Computed values

Calculations on iron nickel germanide (Fe4Ni5Ge3) (Imm2) with r²SCAN yield a bulk modulus of 188 GPa. With r²SCAN, we obtain for tungsten osmium boride (W4Os3B3) (P63mc) (no spin) a bulk modulus of 355 GPa.